Computed values

Q: What does HSE06 give for orthorhombic YMnGaO₅ [Pbam, #55]?
A: The calculated energy band gap is 3.8 eV.

Q: What does Boltzmann equation in r2SCAN give for BaTe4O9 [C2/c]?
A: The coherence fraction κC/(κP + κC) at room temperature from r2SCAN BTE calculations is 43.47 % and the average frequency-normalised phonon linewidth at room temperature (Boltzmann transport, r2SCAN) is 3.92 %.

Q: What does r²SCAN give for CaFe2O4-type magnesium aluminate?
A: The shear modulus is 133 GPa and the Young's modulus is 331 GPa.
Experimentally, MgAl2O4 (spinel, Fd-3m) has a shear modulus of 110 GPa (298 K) and a Young's modulus of 260 GPa (298 K).

Task: estimate the r2SCAN, from the optical spectrum result for cubic YRuGa₃ [Pm3̄m, #221].
Answer: free-carrier plasma energy 3.43 eV

Task: estimate the r²SCAN result for the (010) facet of monoclinic V₅C₂ [C2/m, #12].
Answer: vacuum work function 3.6 eV

Q: What does derived from AMSET without the carriers' screening of phonons (r2SCAN's bands fitted to HSE06's, with spin-orbit coupling), and from the phonons' Boltzmann equation (r2SCAN) give for triclinic Cu₂ZnGeTe₂S₂ [P1, #1] (temperature: 300)?
A: The zT_max (n-type, 300 K, calculated κ_lat) is 0.0805.

Task: estimate the r²SCAN result for Ca2PtZn [Amm2].
Answer: signed spin polarisation of the current (majority +, minority −) 0.00 %, minimum plasma frequency over all directions 3.46 eV, largest plasma energy ħω_p along any direction 5.34 eV, ρλ product 16.7 10⁻¹⁶ Ω m², ρλ figure of merit along the optimum axis 11.9 10⁻¹⁶ Ω m² and ρλ along the worst axis 22.3 10⁻¹⁶ Ω m²

Q: What does r²SCAN give for the (111) surface of Fe3Si [Fm-3m]?
A: The surface energy γ is 2.4 J m⁻².

Q: What does r²SCAN give for monoclinic CaLaCrMoO₆ [Pc, #7]?
A: The cell volume per atom is 12 Å³/atom.

Task: estimate the r2SCAN, from the optical spectrum result for cubic Sr₃Ni₄Zn₄ [I4̄3m, #217].
Answer: free-carrier plasma energy 3.20 eV

Task: estimate the r2SCAN, for the best-conducting or the mean polarisation result for tetragonal Ti₃BiTe [P4/nmm, #129] (wavelength: 633, thickness: 10) (remark: above a zero of ε1 at 0.24 eV that is too damped to count).
Answer: lowest plasmon energy (best-conducting or mean polarization) 17.00 eV

Q: What does r²SCAN give for monoclinic scandium oxyfluoride?
A: The density ρ is 3.87 g/cm3, the energy above the convex hull of competing phases is -28 meV per atom and the cohesive energy is 6.66 eV per atom.

Q: What does r2SCAN+D4 give for 1T-PtS2 [P-3m1]?
A: The net spin moment is 0.0 μB per atom.

Q: What does r2SCAN+rVV10 give for the (112) facet of monoclinic CaH₂P₂O₇ (calcium acid pyrophosphate) [C2/c, #15]?
A: The surface energy γ is 0.6 J m⁻².

Q: What does HSE06 give for tetragonal TlGaTe₂ (thallium gallium telluride) [I4/mcm, #140]?
A: The calculated Eg^dir is 1.01 eV, the calculated Eg (with SOC) is 0.81 eV, the density ρ is 6.92 g/cm3 and the energy above the convex hull of competing phases is -69 meV per atom.
When TlGaTe2 (I4/mcm) is measured, the band gap is 1.2 eV (indirect).

Task: estimate the AMSET without the carriers' screening of phonons (r2SCAN's bands fitted to HSE06's, with spin-orbit coupling) result for hexagonal CaCuAs [P6₃/mmc, #194].
Answer: ratio of POP to total scattering rate for holes in the pristine crystal at T = 600 K 98 %, p-type power factor anisotropy at 600 K (AMSET, best-axis peak over worst-axis value at the same doping) 6.8, AMSET best-axis power factor S²σ at optimal hole doping at 600 K 25.6 μW/(cm K²), σ (p = 10¹⁹ cm⁻³, 600 K, AMSET) 162 S/cm and AMSET carrier mobility at a p-type doping level of 10¹⁹ cm⁻³ and T = 600 K 101 cm²/(V s)

Task: estimate the a learned potential, quasi-harmonic to first order, on a structure that the potential relaxed and DFT didn't result for orthorhombic perovskite calcium hafnate.
Answer: thermal expansion coefficient along the c axis at room temperature from a machine-learned potential 10.9 ×10⁻⁶ K⁻¹
In experiments on it, the linear thermal expansion coefficient is 7 10⁻⁶/K (283 to 1573 K).

Task: estimate the r2SCAN with the coupling to phonons result for MAX-phase V₂GaC.
Answer: linear specific heat coefficient γel (r2SCAN, incl. any SOC correction) 7.43 mJ/(mol K²)

Task: estimate the Boltzmann equation in r2SCAN+U result for double perovskite barium nickel tungstate (remark: without scattering by spins).
Answer: ratio of maximum to minimum directional lattice thermal conductivity at room temperature from the Boltzmann transport equation with r2SCAN+U 1.00, smallest principal value of the r2SCAN+U lattice thermal conductivity tensor at room temperature 6.22 W m⁻¹ K⁻¹ and Tr(κph)/3 at room temperature from the phonon Boltzmann equation at the r2SCAN+U level 6.22 W m⁻¹ K⁻¹

Task: estimate the HSE06 result for monoclinic Cu₂CdSnSeS₃ [Cm, #8].
Answer: net spin moment 0.0 μB per atom

Task: estimate the r²SCAN result for tetragonal Ca₂Pd₃Bi₄ [I4/mmm, #139].
Answer: cell volume per atom 26 Å³/atom

Task: estimate the r2SCAN+rVV10 result for monoclinic ZnSnSbP [Cc, #9].
Answer: κ_lat along the a axis at room temperature from the phonon Boltzmann equation in r2SCAN 13.44 W m⁻¹ K⁻¹, lattice thermal conductivity along the b axis at room temperature (BTE, r2SCAN) 13.20 W m⁻¹ K⁻¹, c-axis κ_lat at room temperature from first-principles Boltzmann transport (r²SCAN) 13.46 W m⁻¹ K⁻¹, phonon mean free path at 50% cumulative lattice thermal conductivity at room temperature (BTE, r2SCAN) 182.6 nm, isotope-pure κph at room temperature, averaged over directions (BTE, r2SCAN) 14.11 W m⁻¹ K⁻¹ and four-phonon contribution to the total scattering rate of heat-carrying phonons at room temperature (BTE, r2SCAN) 12.8 %

Q: What does r²SCAN give for rhombohedral Sc₄HfN₄ [R3̄m, #166]?
A: The shear modulus is 97 GPa and the Young's modulus is 242 GPa.

Q: What does HSE06 give for rhombohedral ZnPtF₆ [R3̄, #148]?
A: The calculated energy band gap is 4.4 eV.